Calculated properties

r2SCAN run on Ta6CN2 (P-31m), (10-10) face finished: surface energy σ = 3.03 J/m2
HSE06+D3 run on SiC3P4O12N8H20 (P1) finished: theoretical bandgap = 4.93 eV
PBEsol run on Pa15GeN16 (Im-3m) finished: cell volume per atom = 14.7 Å³/atom
r²SCAN+rVV10 run on stannite SnCdCu2Se4 (I-42m) finished: Wulff shape elongation = 1, ECS flatness = 1.378, relative area of the most exposed facet family in the Wulff construction = 25 %, weighted surface energy of the Wulff shape = 0.54 J/m2, formation energy E_f of 5 nm NPs = -0.330 eV/atom, equilibrium morphology sphericity = 0.94